DFT results

Within transition-state theory on HSE06-D3(BJ)//r2SCAN+rVV10, the reaction [C2H3O2]* + HfCpCl3 → Cl* + [C2H3O2]Hf(C5H5)Cl2 (HfCpCl3 = trichloro(cyclopentadienyl)hafnium) at a full inhibitor layer of acetic acid (bound by AcOH + OH* → C2H3O2* + H2O; 3.4 per nm²) on non-crystalline SiO2 with 4.1 surface OH groups per square nanometer (1.45 nm² supercell, gas pressure 10 Pa) (remark: not checked against measurements; an unconfirmed saddle; one patch of a glass that a learned potential made; the slab has a lower form; with estimated vibrations) is found to have an Arrhenius activation energy of the reaction from the adsorbed state at 250 °C of 1.24 eV, a log10 k_fwd (k_fwd in s⁻¹, adsorbed reactant) at 250 °C of 1.1, a log10(k_rev/s⁻¹) at 250 °C of 2.4 and a base-10 logarithm of the reactive sticking coefficient, 250 °C of -9.4.